crystal  system  functional  remark  result
bare RuAl(110) surface  C atom (in C8H24N4Ta; bonded to 3 H and N; one of 8 alike) of reacted Ta(NMe2)5 (split into C8H24N4Ta (on Al and Ru), C2H5N (on Al and Ru) and H (on Ru)), surface concentration Γ = 1.00 nm⁻²  r2SCAN ΔSCF on r2SCAN+rVV10 geometries  not checked against measurements; other products may be lower  C 1s BE shift (adsorbate-free surface WF added, ref. C bonded to 3 H and N in PDMAT gas) -0.39 eV; initial-state part of the C 1s shift (relative to C bonded to 3 H and N in gaseous Ta(NMe2)5, after adding the adsorbate-free surface's work function) 1.76 eV; final-state (screening) part of the C 1s shift (relative to C bonded to 3 H and N in gaseous Ta(NMe2)5, after adding the adsorbate-free surface's work function) -2.15 eV
Mo(110), with half a layer of O in threefold hollows (2×1)  C atom (bonded to O and Ru, and to 3 Mo of the surface) of intact adsorbed tricarbonyl(2,3-dimethylbutadiene)ruthenium, coverage 0.89 per nm²  RPBE ΔSCF on r2SCAN+rVV10 geometries  not checked against measurements; at best metastable, as a reacted form is lower  C 1s core-level shift (work function of the adsorbate-free surface added) with respect to C bound to O and Ru in gaseous Ru(dmbd)(CO)3 -3.14 eV
(101)-oriented α-cristobalite SiO2 with a single-silanol surface concentration of 4.9 × 10¹⁴ cm⁻²  C atom (in C4H10Al; bonded to 2 H, C and Al; C-C 1.54 Å, C-Al 1.96 Å) of the adsorbed product of the step O-H* + AlEt3 → O-AlEt2* + C2H6, surface concentration Γ = 0.61 nm⁻²  HSE06 ΔSCF on r2SCAN+rVV10 geometries  not checked against measurements; the product may have lower forms  C 1s binding energy shift relative to C bonded to 2 H, C and Al in gas-phase triethylaluminum -0.74 eV
clean W(110)  C atom (bonded to 2 O and C, and to W of the surface) of intact adsorbed EtCOOH, surface concentration Γ = 0.88 nm⁻²  RPBE ΔSCF on r2SCAN+rVV10 geometries  not checked against measurements  C 1s binding energy shift relative to C bonded to 2 O and C in gas-phase propionic acid, after adding the work function of the adsorbate-free surface -3.56 eV
clean Ru(0001)  C atom (bonded to 3 H and Al, and to Ru of the surface; one of 2 alike) of intact adsorbed AlHMe2, surface concentration Γ = 0.99 nm⁻²  RPBE ΔSCF on r2SCAN+rVV10 geometries  not checked against measurements; at best metastable, as a reacted form is lower  core-level C 1s binding-energy shift (relative to C bonded to 3 H and Al in gaseous AlHMe2, after adding the adsorbate-free surface's work function) -1.39 eV
(2×2) phase of fcc-site O on Ir(111) at 1/4 ML coverage  C atom (bonded to 2 H, C and S) of intact adsorbed BuSH, surface concentration Γ = 0.98 nm⁻²  PBEsol ΔSCF on r2SCAN+rVV10 geometries  not checked against measurements  core-level C 1s binding-energy shift (relative to C bonded to 2 H, C and S in gaseous BuSH, after adding the adsorbate-free surface's work function) -0.89 eV
bare NiAl(110)  C atom (bonded to 2 H, C and S) of intact adsorbed BuSH, coverage 1.08 per nm²  RPBE ΔSCF on r2SCAN+rVV10 geometries  not checked against measurements  core-level C 1s binding-energy shift (relative to C bonded to 2 H, C and S in gaseous BuSH, after adding the adsorbate-free surface's work function) -1.38 eV
hydroxylated α-Al2O3(0001), with 15.3 bridging OH per nm²  C atom (in C6H17HfN2O; bonded to 2 H, N and C; one of 2 alike) of the adsorbed product of the step O-Hf(NEtMe)3* + H2O → O-Hf(NEtMe)2(OH)* + HNEtMe (earlier: Hf(NEtMe)4 binds at O-H and loses NEtMe as HNEtMe), coverage 0.73 per nm²  HSE06 ΔSCF on r2SCAN+rVV10 geometries  not checked against measurements; the product may have lower forms  EB(C 1s) − EB(C 1s of C bonded to 2 H, N and C in gas-phase Hf(NEtMe)4) -1.36 eV
β-Si3N4 (0001) facet functionalized with NH2 at 6.0/nm² and NH at 6.0/nm²  C atom (in C4H10Ga; bonded to 2 H, C and Ga; one of 2 alike) of the adsorbed product of the step N-H* + GaEt3 → N-GaEt2* + C2H6, surface concentration Γ = 0.67 nm⁻²  r2SCAN ΔSCF on r2SCAN+rVV10 geometries  not checked against measurements; the product may have lower forms  core-level C 1s binding-energy shift (relative to C bonded to 2 H, C and Ga in gaseous GaEt3) -2.23 eV; initial-state part of the C 1s shift (relative to C bonded to 2 H, C and Ga in gaseous GaEt3) -1.06 eV; final-state (screening) part of the C 1s shift (relative to C bonded to 2 H, C and Ga in gaseous GaEt3) -1.17 eV
clean Rh(111)  C atom (in C2H6In; bonded to 3 H and In; one of 2 alike) of the adsorbed product of the step InMe3 → InMe2* + Me*, surface concentration Γ = 1.01 nm⁻²  r2SCAN ΔSCF on r2SCAN+rVV10 geometries  not checked against measurements; the product may have lower forms  C 1s binding energy shift with respect to C bound to 3 H and one In in gaseous trimethylindium after addition of the adsorbate-free substrate's work function -1.42 eV; initial-state part of the C 1s shift (relative to C bonded to 3 H and In in gaseous InMe3, after adding the adsorbate-free surface's work function) 0.84 eV; final-state (screening) part of the C 1s shift (relative to C bonded to 3 H and In in gaseous InMe3, after adding the adsorbate-free surface's work function) -2.26 eV
bare Si(100), with buckled dimers (p(2×2))  C atom (bonded to H and 2 C, and to Si of the surface) of intact adsorbed RuCp2, coverage 0.85 per nm²  HSE06 ΔSCF on r2SCAN+rVV10 geometries  not checked against measurements; partly dissociated, with a bond stretched by over 18%  core-level C 1s binding-energy shift (relative to C bonded to H, 2 C and Ru in gaseous RuCp2) -0.93 eV
clean Co(0001)  C atom (in C2H5S; bonded to 2 H, C and S) of the adsorbed product of the step EtSH → SEt* + H* (EtSH dissociates at a bond to H), surface concentration Γ = 1.19 nm⁻²  r2SCAN ΔSCF on r2SCAN+rVV10 geometries  not checked against measurements; the product may have lower forms  core-level C 1s binding-energy shift (relative to C bonded to 2 H, C and S in gaseous EtSH, after adding the adsorbate-free surface's work function) -1.60 eV; initial-state part of the C 1s shift (relative to C bonded to 2 H, C and S in gaseous EtSH, after adding the adsorbate-free surface's work function) 1.31 eV; final-state (screening) part of the C 1s shift (relative to C bonded to 2 H, C and S in gaseous EtSH, after adding the adsorbate-free surface's work function) -2.91 eV
bare a-InGaZnO4  C atom (in C2H5; bonded to 3 H and C) of reacted AlEt3 (split into C4H10Al (on O) and C2H5 (on Ga)), surface concentration Γ = 0.86 nm⁻²  HSE06 ΔSCF on r2SCAN+rVV10 geometries  not checked against measurements; one small patch, and a learned potential made the glass; other products may be lower  C 1s binding energy shift relative to C bonded to 3 H and C in gas-phase AlEt3 0.32 eV
hydroxylated (-111) face of monoclinic-phase HfO2 bearing 2.3 terminal and 2.3 bridging OH groups per square nanometer  C atom (in C3H9Si; bonded to 3 H and Si; one of 3 alike) of reacted SiMe3(OMe) (split into C3H9Si (on O) and CH3O (on Hf)), surface concentration Γ = 0.76 nm⁻²  r2SCAN ΔSCF on r2SCAN+rVV10 geometries  not checked against measurements; other products may be lower  core-level C 1s binding-energy shift (relative to C bonded to 3 H and Si in gaseous SiMe3(OMe)) -0.46 eV; initial-state part of the C 1s shift (relative to C bonded to 3 H and Si in gaseous SiMe3(OMe)) 0.61 eV; final-state (screening) part of the C 1s shift (relative to C bonded to 3 H and Si in gaseous SiMe3(OMe)) -1.07 eV
bare CoSi2(111), ending in a Si-Co-Si trilayer  C atom (bonded to 2 H, O and C) of intact adsorbed EtOH, coverage 0.91 per nm²  RPBE ΔSCF on r2SCAN+rVV10 geometries  not checked against measurements  core-level C 1s binding-energy shift (relative to C bonded to 2 H, O and C in gaseous EtOH, after adding the adsorbate-free surface's work function) -0.42 eV
hydroxylated wurtzite ZnO(0001), with 5.6 bridging OH per nm²  C atom (in C2H6Ga; bonded to 3 H and Ga; one of 2 alike) of reacted GaMe3 (split into C2H6Ga (on O) and CH3 (on Zn)), coverage 0.92 per nm²  r2SCAN ΔSCF on r2SCAN+rVV10 geometries  not checked against measurements; the slab has an unscreened polarization field; other products may be lower  C 1s BE shift relative to C coordinated to 3 H and one Ga in trimethylgallium (TMG) vapor -2.30 eV; initial-state part of the C 1s shift (relative to C bonded to 3 H and Ga in gaseous GaMe3) -1.30 eV; final-state (screening) part of the C 1s shift (relative to C bonded to 3 H and Ga in gaseous GaMe3) -1.00 eV
SiO2/4H-SiC stack with (0001) and (000-1) interfaces  C atom (bonded to 1 C at 1.37 Å and 2 Si at 1.79 to 1.80 Å; bonded to the added C; 3.3 Å into the 4H-SiC from the interface at the Si face (0001) of 4H-SiC) at interstitial C (charge 0; spin moment 2 μB; 4.2 Å into the 4H-SiC from the interface at the Si face (0001) of 4H-SiC) in a stack  HSE06 ΔSCF  atoms' shifts narrowly missed their lab check; one small model of the interface; the mean of any spin-split line  C 1s binding energy minus its average over interior sites of the 4H-SiC without the defect -0.25 eV